Simulation summary

Task: estimate the DFT (r2SCAN) result for InAgY4 in P4/mmm.
Answer: cell length a 3.585 angstrom and lattice parameter c 13.17 angstrom

Q: What does DFT (r2SCAN) give for Nb substituting for Sc in rock-salt ScN in Fm-3m (1 in 16)?
A: The cell length a is 4.484 angstrom, the average bond length at the dopant site (6 nearest neighbors) is 2.176 angstrom and the atomic volume change ΔΩ/Ω0 is -0.944 %.

Q: What does DFT (r2SCAN) give for Co substituting for Zn in ZnCu2GeTe4 in I-42m (1 in 4)?
A: The cell length a is 6.017 angstrom, the lattice parameter c is 11.93 angstrom, the average bond length at the dopant site (4 nearest neighbors) is 2.587 angstrom and the atomic volume change ΔΩ/Ω0 is -0.753 %.

Q: What does DFT (r2SCAN) give for Br substituting for Te in NiHf6Te2 in P31m (1 in 6)?
A: The cell length a is 7.587 angstrom, the lattice parameter c is 3.652 angstrom, the average bond length at the dopant site (9 nearest neighbors) is 2.940 angstrom and the atomic volume change ΔΩ/Ω0 is -0.843 %.